DFT results

Pt5SnGe in P4/mmm / DFT (r2SCAN) / ratio of absorption cross-section to particle volume for a small sphere suspended in water at wavelengths of 400 to 700 nm 12 μm²/μm³ / ratio of absorption cross-section to particle volume for a small sphere suspended in water at wavelengths of 700 to 1350 nm 2.1 μm²/μm³
hafnium zinc tin nitride (Hf4ZnSnN2) in P-6m2, #187 / DFT (r2SCAN) / spectral width of the hyperbolic regime 0.00 eV / average interband contribution to Im(ε) in the 800–2500 nm range 38
cesium rubidium silver arsenide (CsRbAgAs) in P2_1/m, #11 / r²SCAN+rVV10 / average QTAIM atomic volume of Cs 37.7 Å³ / average QTAIM atomic volume of Rb 29.1 Å³ / average QTAIM atomic volume of Ag 29.3 Å³ / average QTAIM atomic volume of As 39.1 Å³
ordered Sr0.5Ca0.5Zn2 in Imm2, #44 / DFT (r2SCAN) / interband contribution to ε2 at 0.5 eV 75 / interband contribution to ε2 at 0.75 eV 57 / interband contribution to ε2 at 1 eV 31 / interband contribution to ε2 at 1.25 eV 25 / interband contribution to ε2 at 1.5 eV 18 / interband contribution to ε2 at 2 eV 21
KLiGa2H8 in R-3 / r²SCAN shifted to the HSE06 gap / direct absorption onset at α = 1 μm⁻¹ 6.42 eV / calculated offset of the absorption onset above the band gap 0.28 eV / direct absorption onset at α = 10 μm⁻¹ 6.62 eV / coefficient of direct absorption for 589 nm light 0.00 per μm / photovoltaic efficiency limit of a 0.5 μm film from direct optical transitions 0.0 %
tantalum iridium aluminum carbide (Ta3IrAl2C) in Fd-3m, #227 / DFT (r2SCAN) / average QTAIM atomic volume of Ta 14.5 Å³ / average QTAIM atomic volume of Ir 30.3 Å³ / average QTAIM atomic volume of Al 7.2 Å³ / average QTAIM atomic volume of C 11.4 Å³
calcium silver fluoride (CaAg2F8) in I422, #97 / r²SCAN with spin–orbit coupling / spin-orbit-induced spin splitting in the valence band 0.00 meV / conduction-electron spin splitting 0.00 meV
RhCu intermetallic in P4/nmm, #129 / DFT (r2SCAN) / number of electrons in occupied 4d states per Rh atom 8.3 / rhodium 4d band centre (filled states only, Fermi level at zero) -2.97 eV / number of electrons in occupied 3d states per Cu atom 9.7 / copper 3d band centre (filled states only, Fermi level at zero) -2.73 eV
barium platinum bismuth antimonide (BaPt2BiSb) in P2_1/m, #11 / r²SCAN+rVV10 / formation enthalpy -0.81 eV atom⁻¹
CaTiIr2Al intermetallic in I-4m2, #119 / DFT (r2SCAN) / interband contribution to ε2 at 0.5 eV 45 / interband contribution to ε2 at 0.75 eV 32 / interband contribution to ε2 at 1 eV 27 / interband contribution to ε2 at 1.25 eV 26 / interband contribution to ε2 at 1.5 eV 16 / interband contribution to ε2 at 2 eV 19
Pd5PtSe12 in C2/m / r²SCAN+rVV10 / atomic volume 21.1 Å³/atom
ThI2Cl2 in C2/m, #12 / r²SCAN+rVV10 shifted to the HSE06 gap / long-wavelength index of refraction 2.01 / clamped-ion dielectric permittivity ε(∞) 4.04 / real part of the complex refractive index at 589 nm 2.09 / long-wavelength birefringence 0.214 / Δn(589 nm) 0.263 / Abbe number 18
FrCmSe4 in P4/nbm / r²SCAN+rVV10 / electron effective mass in the ab plane 0.36 mₑ / electron effective mass along c 2.3 mₑ
Li3In2 intermetallic in R-3m, #166 / DFT (r2SCAN) / Fermi-level density of states 0.20 per eV per atom
Ca2MnAu4Ga3 intermetallic in P-4m2, #115 / DFT (r2SCAN) / PDOS(EF) of calcium 3d orbitals per eV per atom of Ca 0.40 / PDOS(EF) of manganese 3d orbitals per eV per atom of Mn 0.32 / PDOS(EF) of gold 5d orbitals per eV per atom of Au 0.095 / PDOS(EF) of gallium 4s orbitals per eV per atom of Ga 0.053 / PDOS(EF) of gallium 4p orbitals per eV per atom of Ga 0.59
Ba2CuMnAl2F14 in C2/c / r²SCAN+U shifted to the HSE06 gap / direct absorption onset at α = 1 μm⁻¹ 4.75 eV / calculated offset of the absorption onset above the band gap 0.49 eV / direct absorption onset at α = 10 μm⁻¹ 4.86 eV / coefficient of direct absorption for 589 nm light 0.00 per μm / photovoltaic efficiency limit of a 0.5 μm film from direct optical transitions 0.0 %
rubidium uranium osmium oxide (RbUOsO6) in Imma, #74, Os-189 Mossbauer data / DFT (r2SCAN) / Os isomer shift relative to a ¹⁸⁹Ir source -0.22 mm/s
palladium antimonide (PdSb3) in Im-3, #204 / r²SCAN+rVV10 / elastic stiffness C11 135 GPa / elastic stiffness C12 52.5 GPa / elastic stiffness C44 24.4 GPa
NaMn(SO4)2 in C2/m / r²SCAN+U / mean Mn spin moment together with the spin it induces in its surroundings 4 μ_B
CoIrPd intermetallic in Pmmn, #59 / DFT (r2SCAN) / L* 87 / a* (CIELAB colour) 1 / yellowness (b*) 1 / metric chroma C*ab 1
Au4Zn3 in R-3 / DFT (r2SCAN) / ratio of absorption cross-section to particle volume for a small sphere suspended in water at wavelengths of 400 to 700 nm 20 μm²/μm³ / ratio of absorption cross-section to particle volume for a small sphere suspended in water at wavelengths of 700 to 1350 nm 1.1 μm²/μm³
rubidium thallium magnesium chloride (Rb3Tl3MgCl8) in R-3m, #166 / r²SCAN+rVV10 shifted to the HSE06 gap / refractive index perpendicular to the c axis at 589 nm 1.75 / n (E ∥ c, λ = 589 nm) 1.78
Sc2Ir2Zn intermetallic in Immm, #71 / DFT (r2SCAN) / PDOS(EF) of scandium 3d orbitals per eV per atom of Sc 0.54 / PDOS(EF) of iridium 5d orbitals per eV per atom of Ir 0.34 / PDOS(EF) of zinc 3d orbitals per eV per atom of Zn 0.016
RbPbSbO4 in P2_1/m, #11 / DFT (r2SCAN) / average electron effective mass 0.97 mₑ